Within HSE06, C8H4Cu3N7 [C2/c] is found to have a computed lowest direct bandgap of 3.10 eV and a computed SOC-corrected band gap of 3.06 eV.